Relaxed structures from a DFT study of Be on Ga's site next to interstitial F in GaN (P63mc)

They can include metastable forms and reference structures, such as a clean host or a free molecule. Learned potentials proposed many of the starting structures, and made any amorphous part.

A periodic cell (BeFGa149N150), relaxed in DD-r2SCAN (18.4% exact exchange):
301
Lattice="15.8551 0 0 -7.9275 13.7309 0 0 0 15.4707" pbc="T T T"
Ga 0 1.831 0.007
Ga 3.173 1.829 0.001
Ga 12.685 1.835 0.002
Ga -1.587 4.575 0.001
Ga 1.583 4.576 0.004
Ga -0.005 7.319 0.004
Ga 3.166 7.324 0.001
Ga 1.583 10.069 0.002
Ga 4.753 10.072 0.001
Ga -6.341 12.815 0.001
Ga -3.169 12.814 -0.002
Ga 0 12.814 -0.001
Ga 3.171 12.819 0.005
Ga 6.34 12.821 0.006
N 3.17 1.83 1.945
N 6.34 1.831 1.94
N 9.511 1.823 1.931
N 12.68 1.843 1.95
N -1.594 4.575 1.948
N 1.577 4.576 1.949
N 4.746 4.581 1.94
N 7.908 4.586 1.921
N 11.086 4.584 1.945
N -3.167 7.325 1.934
N 3.162 7.326 1.946
N 6.33 7.331 1.939
N 9.495 7.338 1.923
N -4.758 10.071 1.939
N -1.588 10.068 1.944
N 1.58 10.071 1.947
N 4.749 10.077 1.946
N 7.917 10.08 1.94
N -6.343 12.817 1.945
N -3.171 12.815 1.943
N -0.002 12.814 1.944
N -0.004 1.833 1.952
N -0.011 7.319 1.951
N 3.168 12.826 1.952
N 6.335 12.828 1.952
Ga 9.482 3.655 2.53
Ga 11.086 6.436 2.536
Ga 1.583 0.917 2.581
Ga 4.755 0.915 2.577
Ga 7.925 0.914 2.573
Ga 11.103 0.926 2.592
Ga 14.262 0.928 2.596
Ga -0.009 3.662 2.593
Ga 3.163 3.661 2.577
Ga 6.329 3.663 2.567
Ga 12.678 3.669 2.59
Ga -1.593 6.397 2.596
Ga 1.577 6.407 2.583
Ga 4.746 6.411 2.575
Ga 7.915 6.414 2.561
Ga -3.173 9.154 2.574
Ga -0.004 9.15 2.581
Ga 3.165 9.157 2.58
Ga 6.334 9.162 2.575
Ga 9.503 9.169 2.565
Ga -4.758 11.902 2.576
Ga -1.587 11.898 2.577
Ga 1.585 11.903 2.582
Ga 4.752 11.908 2.583
Ga 7.921 11.912 2.577
N 1.587 0.916 4.524
N 4.757 0.913 4.521
N 7.925 0.913 4.52
N 11.109 0.94 4.544
N 14.254 0.944 4.542
N 9.448 3.65 4.467
N -0.016 3.661 4.535
N 3.161 3.659 4.52
N 6.319 3.661 4.512
N 12.636 3.699 4.549
N -1.601 6.385 4.548
N 1.575 6.406 4.527
N 4.743 6.412 4.52
N 7.909 6.417 4.51
N 11.067 6.46 4.476
N -0.004 9.147 4.527
N -3.176 9.152 4.521
N 3.165 9.158 4.524
N 6.331 9.165 4.52
N 9.496 9.184 4.508
N -4.756 11.902 4.521
N -1.586 11.897 4.522
N 1.589 11.906 4.527
N 4.751 11.912 4.527
N 7.918 11.921 4.521
Ga 11.003 4.62 4.981
Ga 9.507 1.833 5.147
Ga 7.89 4.585 5.135
Ga -3.182 7.318 5.15
Ga 9.479 7.361 5.132
Ga 0.004 1.831 5.171
Ga 3.172 1.83 5.157
Ga 6.339 1.831 5.151
Ga 12.683 1.878 5.231
Ga -1.601 4.551 5.241
Ga 1.576 4.574 5.161
Ga 4.739 4.58 5.151
Ga -0.014 7.313 5.168
Ga 3.157 7.327 5.158
Ga 6.322 7.335 5.15
Ga -4.761 10.073 5.151
Ga -1.588 10.065 5.154
Ga 1.579 10.072 5.159
Ga 4.746 10.081 5.157
Ga 7.91 10.093 5.15
Ga -6.342 12.818 5.157
Ga -3.17 12.814 5.154
Ga -0.001 12.813 5.154
Ga 3.171 12.834 5.167
Ga 6.333 12.837 5.16
N 10.654 4.817 6.936
N 0.04 1.805 7.112
N 3.19 1.826 7.103
N 6.354 1.832 7.099
N 9.522 1.83 7.096
N 1.624 4.574 7.102
N 4.754 4.584 7.096
N 7.885 4.597 7.084
N -3.192 7.298 7.098
N -0.024 7.301 7.111
N 3.157 7.329 7.102
N 6.313 7.34 7.095
N 9.426 7.416 7.077
N -4.756 10.066 7.098
N -1.586 10.061 7.098
N 1.578 10.073 7.104
N 4.742 10.083 7.102
N 7.898 10.104 7.095
N -6.331 12.805 7.102
N -3.162 12.811 7.1
N 0.002 12.81 7.099
N 3.178 12.849 7.111
N 6.34 12.825 7.103
N 12.742 1.913 7.175
N -1.512 4.471 7.179
F 12.076 4.513 7.236
Ga 1.612 0.899 7.742
Ga 4.77 0.909 7.735
Ga 7.934 0.901 7.733
Ga 14.292 0.917 7.747
Ga 3.188 3.656 7.74
Ga 6.317 3.663 7.733
Ga -1.601 6.322 7.744
Ga 1.577 6.401 7.737
Ga 4.739 6.414 7.733
Ga 7.89 6.431 7.729
Ga 10.999 6.591 7.746
Ga -3.165 9.145 7.728
Ga -0.005 9.137 7.735
Ga 3.163 9.159 7.736
Ga 6.326 9.17 7.732
Ga 9.477 9.218 7.735
Ga -4.746 11.897 7.734
Ga -1.58 11.891 7.734
Ga 1.596 11.91 7.735
Ga 4.755 11.914 7.738
Ga 7.922 11.921 7.738
Ga 11.152 0.967 7.75
Ga 0.074 3.632 7.758
Ga 9.386 3.609 7.768
Be 13.081 3.437 7.904
N 12.755 3.613 9.602
N 1.608 0.903 9.687
N 4.77 0.91 9.679
N 7.938 0.911 9.677
N 11.112 0.914 9.691
N 14.297 0.899 9.694
N 0.043 3.642 9.703
N 3.19 3.655 9.684
N 6.354 3.661 9.677
N 9.524 3.652 9.676
N -1.583 6.391 9.686
N 1.589 6.401 9.683
N 4.756 6.407 9.678
N 7.925 6.408 9.672
N 11.093 6.402 9.655
N -3.169 9.143 9.673
N 0.002 9.146 9.68
N 3.171 9.153 9.681
N 6.342 9.156 9.678
N 9.513 9.154 9.679
N -4.747 11.893 9.679
N -1.579 11.893 9.679
N 1.591 11.898 9.68
N 4.762 11.899 9.683
N 7.936 11.897 9.683
Ga 11.167 4.539 10.24
Ga 0.022 1.816 10.326
Ga 3.185 1.825 10.318
Ga 6.352 1.828 10.311
Ga 9.527 1.817 10.32
Ga 12.71 1.829 10.308
Ga -1.567 4.548 10.298
Ga 1.606 4.572 10.326
Ga 4.766 4.577 10.316
Ga 7.937 4.581 10.316
Ga -3.163 7.31 10.304
Ga 0 7.312 10.311
Ga 3.169 7.322 10.314
Ga 6.337 7.326 10.31
Ga 9.508 7.32 10.316
Ga -4.751 10.063 10.311
Ga -1.582 10.061 10.311
Ga 1.585 10.066 10.313
Ga 4.755 10.07 10.315
Ga 7.926 10.07 10.317
Ga -6.332 12.807 10.318
Ga -3.163 12.81 10.313
Ga 0.006 12.809 10.313
Ga 3.177 12.815 10.314
Ga 6.35 12.809 10.322
N 11.118 4.567 12.209
N -3.169 7.316 12.249
N 0.01 1.823 12.27
N 3.179 1.828 12.263
N 6.348 1.828 12.255
N 9.519 1.827 12.259
N 12.693 1.824 12.259
N -1.574 4.568 12.253
N 1.596 4.576 12.269
N 4.763 4.576 12.259
N 7.935 4.576 12.254
N 0.003 7.319 12.257
N 3.172 7.323 12.26
N 6.342 7.324 12.254
N 9.516 7.32 12.253
N -4.753 10.065 12.255
N -1.584 10.064 12.256
N 1.585 10.067 12.259
N 4.756 10.069 12.26
N 7.928 10.067 12.259
N -6.337 12.81 12.263
N -3.166 12.812 12.258
N 0.003 12.812 12.257
N 3.174 12.812 12.26
N 6.345 12.81 12.266
Ga 1.594 0.911 12.899
Ga 4.763 0.912 12.892
Ga 7.932 0.912 12.89
Ga 11.109 0.912 12.89
Ga 14.276 0.912 12.897
Ga 0.007 3.657 12.894
Ga 3.178 3.659 12.897
Ga 6.347 3.659 12.887
Ga 9.531 3.663 12.872
Ga 12.694 3.656 12.881
Ga -1.581 6.397 12.883
Ga 1.587 6.406 12.896
Ga 4.756 6.408 12.891
Ga 7.926 6.409 12.884
Ga 11.104 6.393 12.872
Ga -3.169 9.147 12.886
Ga 0.001 9.148 12.892
Ga 3.171 9.153 12.893
Ga 6.341 9.154 12.891
Ga 9.516 9.154 12.887
Ga -4.751 11.896 12.892
Ga -1.582 11.895 12.891
Ga 1.589 11.898 12.893
Ga 4.758 11.899 12.897
Ga 7.931 11.899 12.896
N 1.587 0.915 14.843
N 4.758 0.913 14.836
N 7.927 0.913 14.833
N 11.103 0.915 14.835
N 14.27 0.918 14.843
N -0.001 3.66 14.841
N 3.17 3.66 14.84
N 6.339 3.66 14.83
N 9.515 3.663 14.824
N 12.683 3.663 14.831
N -1.585 6.403 14.831
N 1.583 6.407 14.842
N 4.753 6.409 14.835
N 7.921 6.412 14.825
N 11.097 6.405 14.823
N -3.171 9.152 14.831
N -0.001 9.151 14.838
N 3.169 9.155 14.838
N 6.338 9.157 14.835
N 9.511 9.159 14.83
N -4.755 11.899 14.836
N -1.584 11.897 14.836
N 1.587 11.9 14.839
N 4.756 11.903 14.842
N 7.926 11.904 14.84
Ga 7.923 4.58 15.449
Ga 6.343 1.83 15.466
Ga 9.516 1.827 15.457
Ga 4.754 4.578 15.467
Ga 11.1 4.577 15.464
Ga -3.167 7.32 15.458
Ga 6.336 7.327 15.466
Ga 9.508 7.327 15.45
Ga -4.755 10.068 15.465
Ga -1.586 10.067 15.469
Ga 7.924 10.073 15.467

A periodic cell (BeFGa149N150, charge -1, net moment 1 μB), relaxed in DD-r2SCAN (18.4% exact exchange):
301
Lattice="15.8551 0 0 -7.9275 13.7309 0 0 0 15.4707" pbc="T T T"
Ga 0.007 1.823 0.008
Ga 9.505 1.823 0.008
Ga -4.757 10.07 -0.001
Ga -1.586 10.07 -0.001
Ga 1.585 10.07 0.003
Ga 4.756 10.069 0.001
Ga 7.927 10.07 0.003
Ga -6.342 12.814 0.001
Ga -3.172 12.815 -0.001
Ga -0.002 12.814 0.001
Ga 3.169 12.81 0.013
Ga 6.343 12.81 0.013
N 0.002 1.821 1.943
N 3.171 1.831 1.942
N 6.341 1.831 1.942
N 9.51 1.821 1.943
N 12.683 1.825 1.926
N -1.577 4.582 1.92
N 1.598 4.584 1.935
N 4.756 4.578 1.941
N 7.914 4.584 1.935
N 11.089 4.582 1.92
N -3.172 7.334 1.931
N 0.011 7.332 1.936
N 3.173 7.326 1.943
N 6.339 7.326 1.943
N 9.501 7.332 1.936
N -4.758 10.07 1.944
N -1.585 10.07 1.944
N 1.587 10.073 1.948
N 4.756 10.072 1.947
N 7.925 10.073 1.948
N -6.342 12.814 1.946
N -3.172 12.815 1.944
N -0.001 12.814 1.946
N 3.171 12.816 1.955
N 6.341 12.816 1.955
Ga 0.01 3.66 2.548
Ga 9.502 3.66 2.548
Ga 12.683 3.663 2.535
Ga -1.584 6.417 2.55
Ga 11.096 6.417 2.55
Ga 1.586 0.914 2.582
Ga 4.756 0.915 2.578
Ga 7.926 0.914 2.582
Ga 11.104 0.922 2.584
Ga 14.263 0.922 2.584
Ga 3.172 3.662 2.579
Ga 6.339 3.662 2.579
Ga 1.587 6.41 2.579
Ga 4.756 6.409 2.578
Ga 7.925 6.41 2.579
Ga -3.172 9.154 2.582
Ga 0.001 9.156 2.582
Ga 3.171 9.156 2.581
Ga 6.341 9.156 2.581
Ga 9.51 9.156 2.582
Ga -4.757 11.899 2.58
Ga -1.586 11.899 2.58
Ga 1.586 11.903 2.587
Ga 4.756 11.902 2.589
Ga 7.925 11.903 2.587
N 1.587 0.912 4.523
N 4.756 0.914 4.522
N 7.924 0.912 4.523
N 11.108 0.931 4.527
N 14.259 0.931 4.527
N 0.027 3.65 4.472
N 3.174 3.661 4.522
N 6.337 3.661 4.522
N 9.485 3.65 4.472
N 12.683 3.674 4.452
N -1.583 6.43 4.478
N 1.585 6.41 4.521
N 4.756 6.409 4.523
N 7.926 6.41 4.521
N 11.094 6.43 4.478
N -3.172 9.154 4.524
N 0.003 9.158 4.525
N 3.172 9.157 4.525
N 6.34 9.157 4.525
N 9.509 9.158 4.525
N -4.758 11.899 4.524
N -1.586 11.899 4.524
N 1.59 11.907 4.53
N 4.756 11.906 4.53
N 7.922 11.907 4.53
Ga -0.002 1.838 5.149
Ga 9.513 1.838 5.149
Ga -1.567 4.583 5.067
Ga 11.078 4.583 5.067
Ga -3.172 7.31 5.15
Ga 3.17 1.831 5.157
Ga 6.342 1.831 5.157
Ga 12.683 1.883 5.183
Ga 1.581 4.575 5.152
Ga 4.756 4.577 5.158
Ga 7.931 4.575 5.152
Ga -0.008 7.319 5.16
Ga 3.168 7.324 5.158
Ga 6.344 7.324 5.158
Ga 9.52 7.319 5.16
Ga -4.756 10.065 5.159
Ga -1.587 10.065 5.159
Ga 1.586 10.074 5.161
Ga 4.756 10.076 5.161
Ga 7.926 10.074 5.161
Ga -6.343 12.817 5.161
Ga -3.172 12.814 5.158
Ga -0.001 12.817 5.161
Ga 3.175 12.835 5.166
Ga 6.336 12.835 5.166
N -1.576 4.546 6.94
N 11.088 4.546 6.94
N 0.003 1.829 7.093
N 3.17 1.828 7.101
N 6.341 1.828 7.101
N 9.508 1.829 7.093
N 12.683 2.006 7.131
N 1.579 4.571 7.097
N 4.756 4.575 7.102
N 7.932 4.571 7.097
N -3.172 7.3 7.095
N -0.014 7.312 7.103
N 3.169 7.325 7.102
N 6.343 7.325 7.102
N 9.526 7.312 7.103
N -4.754 10.063 7.103
N -1.59 10.063 7.103
N 1.585 10.077 7.105
N 4.756 10.08 7.105
N 7.926 10.077 7.105
N -6.341 12.815 7.104
N -3.172 12.812 7.102
N -0.003 12.815 7.104
N 3.181 12.855 7.11
N 6.331 12.855 7.11
Be 12.683 3.816 7.347
Ga 1.576 0.92 7.733
Ga 4.756 0.914 7.732
Ga 7.936 0.92 7.733
Ga 11.141 0.995 7.724
Ga 14.226 0.995 7.724
Ga -0.06 3.673 7.689
Ga 3.161 3.661 7.729
Ga 6.351 3.661 7.729
Ga 9.572 3.673 7.689
Ga -1.611 6.313 7.715
Ga 11.123 6.313 7.715
Ga 1.573 6.403 7.726
Ga 4.756 6.407 7.731
Ga 7.939 6.403 7.726
Ga -3.172 9.123 7.729
Ga -0.005 9.14 7.731
Ga 9.517 9.14 7.731
Ga 3.17 9.157 7.734
Ga 6.342 9.157 7.734
Ga -4.758 11.893 7.734
Ga -1.586 11.893 7.734
Ga 1.595 11.917 7.73
Ga 4.756 11.92 7.735
Ga 7.917 11.917 7.73
F 12.683 4.628 8.648
N 1.579 0.916 9.68
N 4.756 0.913 9.678
N 7.933 0.916 9.68
N 11.094 0.893 9.68
N 14.273 0.893 9.68
N -0.028 3.664 9.661
N 3.167 3.659 9.676
N 6.345 3.659 9.676
N 9.54 3.664 9.661
N -1.565 6.399 9.691
N 1.587 6.405 9.676
N 4.756 6.405 9.676
N 7.925 6.405 9.676
N 11.076 6.399 9.691
N -3.172 9.142 9.677
N 0 9.154 9.677
N 3.17 9.151 9.679
N 6.341 9.151 9.679
N 9.511 9.154 9.677
N -4.756 11.897 9.679
N -1.587 11.897 9.679
N 1.579 11.893 9.676
N 4.756 11.894 9.683
N 7.932 11.893 9.676
Ga -0.013 1.836 10.308
Ga 3.168 1.829 10.308
Ga 6.344 1.829 10.308
Ga 9.524 1.836 10.308
Ga 1.571 4.57 10.296
Ga 4.756 4.574 10.304
Ga 7.94 4.57 10.296
Ga -3.172 7.3 10.3
Ga -0.001 7.323 10.309
Ga 3.169 7.318 10.308
Ga 6.343 7.318 10.308
Ga 9.513 7.323 10.309
Ga -4.755 10.062 10.307
Ga -1.588 10.062 10.307
Ga 1.582 10.064 10.308
Ga 4.756 10.064 10.312
Ga 7.93 10.064 10.308
Ga -6.342 12.815 10.309
Ga -3.172 12.813 10.31
Ga -0.001 12.815 10.309
Ga 3.16 12.798 10.309
Ga 6.352 12.798 10.309
Ga 12.683 1.686 10.397
N 12.683 3.547 10.403
Ga -1.562 4.591 10.391
Ga 11.074 4.591 10.391
N 1.591 4.574 12.249
N 7.921 4.574 12.249
N -0.001 1.83 12.26
N 3.172 1.828 12.254
N 6.34 1.828 12.254
N 9.512 1.83 12.26
N -1.543 4.602 12.348
N 4.756 4.576 12.251
N 11.055 4.602 12.348
N -3.172 7.322 12.258
N 0.007 7.333 12.259
N 3.172 7.322 12.255
N 6.339 7.322 12.255
N 9.504 7.333 12.259
N -4.758 10.07 12.254
N -1.585 10.07 12.254
N 1.587 10.068 12.255
N 4.756 10.067 12.259
N 7.925 10.068 12.255
N -6.342 12.813 12.257
N -3.172 12.814 12.257
N -0.001 12.813 12.257
N 3.165 12.803 12.258
N 6.347 12.803 12.258
N 12.683 1.765 12.351
Ga 1.586 0.914 12.887
Ga 4.756 0.914 12.889
Ga 7.925 0.914 12.887
Ga 11.078 0.894 12.922
Ga 14.289 0.894 12.922
Ga 0.018 3.658 12.917
Ga 3.173 3.661 12.883
Ga 6.339 3.661 12.883
Ga 9.493 3.658 12.917
Ga 12.683 3.658 12.872
Ga -1.578 6.428 12.912
Ga 1.585 6.406 12.883
Ga 4.756 6.406 12.887
Ga 7.926 6.406 12.883
Ga 11.09 6.428 12.912
Ga -3.172 9.153 12.883
Ga 0.002 9.157 12.889
Ga 3.17 9.152 12.89
Ga 6.342 9.152 12.89
Ga 9.51 9.157 12.889
Ga -4.757 11.898 12.889
Ga -1.587 11.898 12.889
Ga 1.582 11.894 12.893
Ga 4.756 11.898 12.893
Ga 7.929 11.894 12.893
N 1.59 0.911 14.833
N 4.756 0.914 14.834
N 7.922 0.911 14.833
N 3.175 3.66 14.829
N 6.337 3.66 14.829
N 12.683 3.658 14.833
N 1.589 6.408 14.829
N 4.756 6.407 14.833
N 7.923 6.408 14.829
N -3.172 9.162 14.829
N 0.001 9.16 14.835
N 3.17 9.155 14.836
N 6.341 9.155 14.836
N 9.51 9.16 14.835
N -4.757 11.9 14.835
N -1.587 11.9 14.835
N 1.584 11.899 14.839
N 4.756 11.9 14.84
N 7.928 11.899 14.839
N 11.085 0.905 14.856
N 14.281 0.905 14.856
N 0.015 3.653 14.854
N 9.497 3.653 14.854
N -1.583 6.424 14.851
N 11.095 6.424 14.851
Ga -1.584 4.579 15.45
Ga 11.096 4.579 15.45
Ga 3.171 1.831 15.467
Ga 6.34 1.831 15.467
Ga 12.683 1.827 15.457
Ga 1.595 4.58 15.468
Ga 4.756 4.576 15.467
Ga 7.917 4.58 15.468
Ga -3.172 7.335 15.469
Ga 0.007 7.329 15.469
Ga 3.171 7.323 15.469
Ga 6.34 7.323 15.469
Ga 9.505 7.329 15.469

A periodic cell (BeFGa149N150, charge -2), relaxed in DD-r2SCAN (18.4% exact exchange):
301
Lattice="15.8551 0 0 -7.9275 13.7309 0 0 0 15.4707" pbc="T T T"
Ga 0.009 1.822 0.006
Ga 9.503 1.822 0.006
Ga 1.584 10.068 0.004
Ga 4.756 10.069 0.001
Ga 7.928 10.068 0.004
Ga -6.341 12.813 0
Ga -0.002 12.813 0
Ga 3.168 12.808 0.017
Ga 6.343 12.808 0.017
N 0.005 1.819 1.943
N 3.172 1.83 1.942
N 6.34 1.83 1.942
N 9.507 1.819 1.943
N 12.683 1.825 1.903
N -1.579 4.58 1.895
N 1.6 4.584 1.933
N 4.756 4.578 1.941
N 7.912 4.584 1.933
N 11.091 4.58 1.895
N -3.172 7.336 1.927
N 0.012 7.332 1.934
N 3.173 7.327 1.942
N 6.338 7.327 1.942
N 9.5 7.332 1.934
N -4.758 10.07 1.944
N -1.585 10.07 1.944
N 1.587 10.072 1.95
N 4.756 10.071 1.947
N 7.925 10.072 1.95
N -6.342 12.813 1.947
N -3.172 12.815 1.945
N -0.002 12.813 1.947
N 3.171 12.812 1.959
N 6.34 12.812 1.959
Ga 0.004 3.662 2.534
Ga 9.507 3.662 2.534
Ga 12.683 3.661 2.514
Ga -1.585 6.409 2.536
Ga 11.097 6.409 2.536
Ga 1.585 0.914 2.581
Ga 4.756 0.916 2.578
Ga 7.927 0.915 2.581
Ga 11.11 0.926 2.573
Ga 14.257 0.926 2.573
Ga 3.171 3.662 2.578
Ga 6.341 3.662 2.578
Ga 1.586 6.409 2.577
Ga 4.756 6.408 2.578
Ga 7.926 6.409 2.577
Ga -3.172 9.152 2.58
Ga 0.001 9.153 2.582
Ga 3.171 9.155 2.582
Ga 6.341 9.155 2.582
Ga 9.511 9.153 2.582
Ga -4.758 11.898 2.581
Ga -1.586 11.898 2.581
Ga 1.586 11.903 2.588
Ga 4.756 11.901 2.591
Ga 7.925 11.903 2.588
N 12.683 3.676 4.436
N 1.588 0.912 4.522
N 4.756 0.914 4.522
N 7.924 0.912 4.522
N 11.111 0.934 4.521
N 14.256 0.934 4.521
N 0.028 3.65 4.461
N 3.175 3.661 4.52
N 6.337 3.661 4.52
N 9.484 3.65 4.461
N -1.582 6.428 4.467
N 1.586 6.41 4.518
N 4.756 6.41 4.522
N 7.926 6.41 4.518
N 11.094 6.428 4.467
N -3.172 9.155 4.521
N 0.003 9.158 4.525
N 3.172 9.158 4.526
N 6.339 9.158 4.526
N 9.509 9.158 4.525
N -4.758 11.899 4.525
N -1.586 11.899 4.525
N 1.59 11.908 4.532
N 4.756 11.907 4.533
N 7.922 11.908 4.532
Ga -0.005 1.84 5.145
Ga 9.516 1.84 5.145
Ga -1.567 4.58 5.059
Ga 1.579 4.574 5.149
Ga 7.933 4.574 5.149
Ga 11.078 4.58 5.059
Ga -3.172 7.307 5.143
Ga 3.169 1.831 5.158
Ga 6.343 1.831 5.158
Ga 12.683 1.891 5.185
Ga 4.756 4.577 5.158
Ga -0.012 7.317 5.159
Ga 3.167 7.324 5.159
Ga 6.345 7.324 5.159
Ga 9.523 7.317 5.159
Ga -4.756 10.064 5.159
Ga -1.588 10.064 5.159
Ga 1.586 10.074 5.162
Ga 4.756 10.078 5.164
Ga 7.926 10.074 5.162
Ga -6.343 12.817 5.162
Ga -3.172 12.814 5.159
Ga -0.001 12.817 5.162
Ga 3.176 12.841 5.167
Ga 6.335 12.841 5.167
N -1.563 4.543 6.929
N 11.075 4.543 6.929
N 0.004 1.828 7.087
N 3.171 1.828 7.1
N 6.341 1.828 7.1
N 9.508 1.828 7.087
N 12.683 2.017 7.131
N 1.583 4.573 7.091
N 4.756 4.576 7.101
N 7.929 4.573 7.091
N -3.172 7.303 7.083
N -0.015 7.313 7.099
N 3.169 7.326 7.101
N 6.343 7.326 7.101
N 9.527 7.313 7.099
N -4.754 10.064 7.101
N -1.589 10.064 7.101
N 1.586 10.079 7.105
N 4.756 10.083 7.107
N 7.926 10.079 7.105
N -6.341 12.816 7.104
N -3.172 12.813 7.102
N -0.003 12.816 7.104
N 3.181 12.86 7.109
N 6.33 12.86 7.109
Be 12.683 3.85 7.367
Ga 1.573 0.922 7.734
Ga 4.756 0.915 7.734
Ga 7.939 0.922 7.734
Ga 11.145 1.005 7.734
Ga 14.221 1.005 7.734
Ga -0.057 3.671 7.688
Ga 3.16 3.663 7.729
Ga 6.351 3.663 7.729
Ga 9.568 3.671 7.688
Ga -1.62 6.306 7.722
Ga 11.132 6.306 7.722
Ga 1.57 6.403 7.726
Ga 4.756 6.408 7.732
Ga 7.942 6.403 7.726
Ga -3.172 9.12 7.728
Ga -0.005 9.138 7.731
Ga 9.517 9.138 7.731
Ga 3.17 9.159 7.735
Ga 6.342 9.159 7.735
Ga -4.758 11.893 7.735
Ga -1.585 11.893 7.735
Ga 1.598 11.921 7.732
Ga 4.756 11.926 7.738
Ga 7.914 11.921 7.732
F 12.683 4.766 8.601
N 1.578 0.919 9.681
N 4.756 0.915 9.679
N 7.934 0.919 9.681
N 11.1 0.902 9.682
N 14.267 0.902 9.682
N -0.025 3.666 9.651
N 3.167 3.661 9.674
N 6.345 3.661 9.674
N 9.537 3.666 9.651
N -1.556 6.415 9.688
N 1.589 6.407 9.674
N 4.756 6.406 9.676
N 7.923 6.407 9.675
N 11.067 6.415 9.688
N -3.172 9.147 9.675
N 0.004 9.159 9.676
N 3.171 9.153 9.68
N 6.34 9.153 9.68
N 9.508 9.159 9.676
N -4.757 11.9 9.68
N -1.586 11.9 9.68
N 1.582 11.897 9.676
N 4.756 11.897 9.684
N 7.929 11.897 9.676
Ga -0.022 1.844 10.309
Ga 3.165 1.831 10.307
Ga 6.347 1.831 10.307
Ga 9.533 1.844 10.309
Ga 1.563 4.571 10.296
Ga 4.756 4.574 10.304
Ga 7.949 4.571 10.296
Ga -3.172 7.295 10.297
Ga -0.001 7.325 10.312
Ga 3.168 7.318 10.308
Ga 6.343 7.318 10.308
Ga 9.513 7.325 10.312
Ga -4.756 10.061 10.305
Ga -1.588 10.061 10.305
Ga 1.583 10.069 10.308
Ga 4.756 10.069 10.314
Ga 7.928 10.069 10.308
Ga -6.345 12.818 10.31
Ga -3.172 12.814 10.31
Ga 0.002 12.818 10.31
Ga 3.164 12.812 10.313
Ga 6.347 12.812 10.313
Ga 12.683 1.745 10.424
Ga -1.603 4.577 10.368
Ga 11.114 4.577 10.368
N 12.683 3.573 10.581
N 1.606 4.573 12.247
N 7.906 4.573 12.247
N 0 1.825 12.262
N 3.174 1.827 12.254
N 6.338 1.827 12.254
N 9.512 1.825 12.262
N -1.483 4.636 12.347
N 4.756 4.576 12.25
N 10.995 4.636 12.347
N -3.172 7.325 12.256
N 0.017 7.346 12.26
N 3.174 7.322 12.255
N 6.338 7.322 12.255
N 9.495 7.346 12.26
N -4.758 10.072 12.254
N -1.586 10.072 12.254
N 1.586 10.065 12.255
N 4.756 10.063 12.26
N 7.926 10.065 12.255
N -6.34 12.811 12.257
N -3.172 12.814 12.256
N -0.003 12.811 12.257
N 3.153 12.779 12.26
N 6.358 12.779 12.26
N 12.683 1.654 12.387
Ga 12.683 3.631 12.637
Ga 1.584 0.915 12.885
Ga 4.756 0.913 12.888
Ga 7.927 0.915 12.885
Ga 11.073 0.869 12.933
Ga 14.294 0.869 12.933
Ga 0.023 3.662 12.913
Ga 3.176 3.66 12.882
Ga 6.336 3.66 12.882
Ga 9.489 3.662 12.913
Ga -1.571 6.429 12.908
Ga 1.584 6.403 12.88
Ga 4.756 6.405 12.885
Ga 7.928 6.403 12.88
Ga 11.083 6.429 12.908
Ga -3.172 9.15 12.88
Ga 0.002 9.158 12.889
Ga 3.169 9.151 12.889
Ga 6.342 9.151 12.889
Ga 9.509 9.158 12.889
Ga -4.756 11.898 12.888
Ga -1.587 11.898 12.888
Ga 1.578 11.886 12.894
Ga 4.756 11.898 12.891
Ga 7.934 11.886 12.894
N 1.594 0.908 14.833
N 4.756 0.913 14.834
N 7.917 0.908 14.833
N 3.177 3.659 14.83
N 6.335 3.659 14.83
N 12.683 3.652 14.757
N 1.59 6.408 14.828
N 4.756 6.407 14.833
N 7.922 6.408 14.828
N -3.172 9.165 14.828
N 0.001 9.16 14.836
N 3.17 9.154 14.837
N 6.342 9.154 14.837
N 9.51 9.16 14.836
N -4.756 11.9 14.836
N -1.587 11.9 14.836
N 1.582 11.894 14.842
N 4.756 11.898 14.842
N 7.93 11.894 14.842
N 11.073 0.894 14.868
N 14.294 0.894 14.868
N 0.023 3.648 14.855
N 9.489 3.648 14.855
N -1.583 6.43 14.851
N 11.095 6.43 14.851
Ga 12.683 1.843 15.412
Ga -1.605 4.564 15.403
Ga 11.116 4.564 15.403
Ga 3.171 1.83 15.466
Ga 6.34 1.83 15.466
Ga 1.592 4.578 15.465
Ga 4.756 4.575 15.466
Ga 7.92 4.578 15.465
Ga -3.172 7.333 15.463
Ga 0.005 7.326 15.465
Ga 3.17 7.322 15.467
Ga 6.342 7.322 15.467
Ga 9.507 7.326 15.465
Ga -4.757 10.069 15.468
Ga -1.587 10.069 15.468
Ga -3.172 12.814 15.469
